Formula; Space group; Case; Functional; Remark; Result
gaseous TeO2(OH)⁻; -; singlet, anion of: hydroxodioxotellurium; ωB97X-D3(BJ); -; "shortest Te-O distance (center to ligand) 1.805 Å; longest Te-O distance (center to ligand) 1.992 Å; smallest O-Te-O angle 96 degrees; largest O-Te-O angle 108 degrees"
amorphous InGaZnO_x (In/Ga/Zn molar ratio 4/2/3); -; "O atom (bonded to 3 In and 1 Ga; 2.73 Å from the defect) at an O vacancy (charge +2; the missing O was bonded to 2 In and 2 Zn; nearest metals In at 2.2 Å, Zn at 2.3 Å, Zn at 2.4 Å, In at 2.5 Å and In at 3.4 Å)"; r2SCAN meta-GGA; "such values missed their lab check; a learned potential made the glass"; "quadrupole coupling C_Q of ¹⁷O -3.18 MHz; field-gradient asymmetry η 0.28"
clean Mo(110); -; "surface Mo atom (bonded to H and 10 Mo, and to 2 C of the adsorbate; level with the adsorbate-free surface's top heavy atom) beside the adsorbed product of the step Cu(acac)2 → Cu(acac)* + acac*, adsorbate coverage of 0.89 per nm²"; r2SCAN ΔSCF on r2SCAN+rVV10 geometries; "its lab check passed, but had no case like this; the product may have lower forms"; "core-level Mo 3d5/2 binding energy (from the Fermi level, calibrated to one measured line) 227.71 eV; core-level Mo 3d5/2 binding-energy shift (relative to the substrate's own line) -0.18 eV; initial-state part of the Mo 3d5/2 shift (relative to the substrate's own line) -0.09 eV; final-state (screening) part of the Mo 3d5/2 shift (relative to the substrate's own line) -0.09 eV"
nickel monosilicide; Pnma, #62; MnP-type phase, lattice parameters b < a < c, shear deformation in the (010)[100] system with relaxation of the other stresses; DFT (PBEsol); "not checked against measurements; not well converged with the k-mesh, so an early peak may not be real"; engineering shear strain at the peak stress 14.9 %
Σ11 (332)[1-10] symmetric tilt grain boundary in rock-salt TaC; -; -; r2SCAN meta-GGA; not checked against measurements; work of cleaving the perfect crystal on the boundary's planes 7.66 J/m²
W; Im-3m; In on W's site at the 1/2⟨111⟩ screw dislocation, Burgers vector 1/2⟨111⟩, line along ⟨111⟩, one defect per 8.2 Å of line; RPBE on PBEsol geometries; the same calculation in r2SCAN missed its lab check; binding energy to the dislocation (positive if they attract) 0.74 eV
hafnium disilicide; Cmcm, #63; Si_Hf–V_Hf defect complex; DFT (PBEsol); the same calculation in r2SCAN missed its lab check on diffusion in compounds; effective formation energy (stoichiometric crystal at 300 °C) 2.50 eV
melt-quenched amorphous InGaZnO4 (quench rate 3 K/ps); -; In atom (bonded to 6 O at 2.09 to 2.55 Å), undefected host, quenched structure no. 7; LAK on r2SCAN geometries; "such values missed their lab check, which had only other elements; a learned potential made the glass"; quadrupole coupling C_Q of ¹¹⁵In 266 MHz